[PBEsol] Ba2UZnO6 [No. 225]: volume = 15 Å³/atom
[rigid-ion Morse (force field)] K2NiF4-type Ba2ZrO4, shear strain of +4.5% between the [001] and [100] directions: strain energy E_s = 3.190 meV per atom, shear stress = 1.334 GPa
[r2SCAN] Li2ThAs2 [No. 164]: elastic constant C13 = 30.18 GPa, elastic constant C33 = 93.32 GPa, elastic constant C44 = 34.00 GPa, Voigt-Reuss-Hill Poisson ratio ν_VRH = 0.220, v_L (polycrystal) = 4.261 km s⁻¹, isotropic aggregate V_S = 2.554 km s⁻¹
[PBEsol] Ni3Sn4 [No. 12] (remark: doubtful: the average over energy may be far from the value at the Fermi level itself, and can even change the other way): mean density of states in a window of roughly ±0.2 eV centred on E_F = 0.403 states/eV per atom